{"formula": "MoSi₂ (molybdenum disilicide)", "sg": "I4/mmm", "case": "freestanding 1.95 nm (001) film, 15-atomic-layer slab, both surfaces Si-terminated, unrelaxed spacing of 1.29 Å to the subsurface Mo layer, T = 300 K, transport along [010]", "xc": "r2SCAN meta-GGA", "remark": "not checked against measurements", "ballistic conductance per width [G₀/nm]": 4.91, "ballistic conductance per cross-sectional area [×10¹⁵ S/m²]": 0.195, "ratio to the bulk's ballistic conductance per area": 1.80, "ratio to the bulk's conductivity (at the same constant relaxation time)": 1.64}
{"formula": "Ta₅P₃", "sg": "Pnma", "xc": "r2SCAN+rVV10//rev-vdW-DF2", "remark": "not checked against measurements", "harmonic enthalpy of formation at 298 K (from solid Ta and black phosphorus) [eV/atom]": -0.856}
{"formula": "amorphous indium gallium zinc oxide with an atomic ratio of In:Ga:Zn = 2:2:1", "case": "Zn atom (bonded to 4 O; to 3 O without the defect; 2.43 Å from the defect) at interstitial H (charge +1; as a hydroxyl; nearest metals Zn at 2.4 Å, Zn at 2.4 Å, In at 2.7 Å, In at 3.4 Å and Ga at 3.5 Å)", "xc": "r2SCAN meta-GGA", "remark": "such values missed their lab check; a learned potential made the glass", "quadrupole coupling C_Q of ⁶⁷Zn [MHz]": -28.6, "field-gradient asymmetry η": 0.54}
{"formula": "gaseous Co(guan)2", "case": "guan: N,N'-diisopropyl-2-dimethylamidoguanidinato", "xc": "PBE0-D3(BJ)", "remark": "a ground state's spin is unsure", "Co-N distance (centre to ligand) [Å]": 2.016, "intrinsic atomic orbital charge on the central Co [e]": 1.19, "Bader charge on the central Co [e]": 1.20}
{"formula": "amorphous Ga-Zn oxide (Ga:Zn = 1:1)", "case": "Zn atom (bonded to 4 O at 1.88 to 2.07 Å), defect-free, quenched sample 2", "xc": "r2SCAN meta-GGA", "remark": "such values missed their lab check; a learned potential made the glass", "quadrupole coupling C_Q of ⁶⁷Zn [MHz]": -22.9, "field-gradient asymmetry η": 0.31}
{"formula": "HfO₂, tetragonal, S.G. P42/nmc, cation sites 3.12% Gd and 3.12% Ta", "case": "zero pressure, one Hf₃₀GdTaO₆₄ SQS", "xc": "DFT-LDA", "remark": "the same calculation in r2SCAN+rVV10 missed its lab check; the cell is held, and may deform if free; linear only in small fields", "mean static permittivity (at fixed strain)": 62.1, "lowest principal static permittivity (at fixed strain)": 19.3, "middle principal static permittivity (at fixed strain)": 78.1, "highest principal static permittivity (at fixed strain)": 88.9}
{"formula": "reaction H₂O₂ + GeH₂(OH)(GeH₃) → H₂O + GeH₂(OH)(OGeH₃) in aqueous solution", "case": "undissociated solutes at 1 mol L⁻¹ in pure water, no explicit solvent molecules", "xc": "ωB97M-V/SMD//B3LYP-D4", "remark": "checked against only a few measurements", "Gibbs energy of reaction at 25 °C [kJ/mol]": -370.8, "electronic energy of reaction [kJ/mol]": -385.3}
{"formula": "isolated TiO₂(101) slab of 4 cation layers cleaved from bulk anatase (I41/amd)", "case": "2×1 supercell, 4 HF adsorbed on each surface per 39 Å² cell", "xc": "r2SCAN+rVV10", "remark": "the same calculation in HSE06 missed its lab check; some molecules are loosely bound and turn easily; sensitive to the arrangement of H; the k-mesh can miss a band edge", "ionisation energy (from the bulk band edge, face with the higher vacuum level) [eV]": 8.80, "ionisation energy (from the bulk band edge, face with the lower vacuum level) [eV]": 8.34}
{"formula": "hexafluorobutadiene adsorbed on hydroxylated monoclinic ZrO2(-111), with 4.5 bridging OH per nm²", "case": "intact molecule, surface coverage 0.75 nm^-2", "xc": "RPBE-D3//r2SCAN+rVV10", "remark": "not checked against measurements", "adsorption energy (negative if bound) [eV]": -0.55}
{"formula": "rock-salt MgO with 2 Be for Mg in 16 formula units", "case": "one quasi-random cell, (001) film at -2% biaxial strain, space group P1, pseudocubic axes a ≤ b", "xc": "DFT-LDA", "remark": "not checked against measurements; includes local shifts around the defects", "mean polar displacement of Mg along a [Å]": 0.018, "mean polar displacement of Mg along b [Å]": 0.005, "mean polar displacement of Mg along c [Å]": 0.031, "ionic polarization from formal charges [μC/cm²]": 17.9}
{"formula": "substitutional Ge on the P site in freestanding single-layer black phosphorus", "xc": "HSE06 hybrid DFT", "remark": "such sites, shapes and spins missed their lab check", "net spin moment (charge +1) [μB]": 0.0, "distance from the Ge atom to its nearest neighbour, P (charge +1) [Å]": 2.33, "Bader charge of the Ge atom (charge +1) [e]": 0.65, "net spin moment (charge 0) [μB]": 1, "distance from the Ge atom to its nearest neighbour, P (charge 0) [Å]": 2.34, "Bader charge of the Ge atom (charge 0) [e]": 0.60}
{"formula": "gaseous Ru(CO)4(SMe2)", "case": "name: tetracarbonyl(dimethyl sulfide)ruthenium", "xc": "ωB97X-D3(BJ)", "shortest Ru-C distance (center to ligand) [Å]": 1.896, "longest Ru-C distance (center to ligand) [Å]": 1.941, "Ru-S distance [Å]": 2.402, "smallest C-Ru-C angle [degrees]": 91, "largest C-Ru-C angle [degrees]": 122, "smallest C-Ru-S angle [degrees]": 88}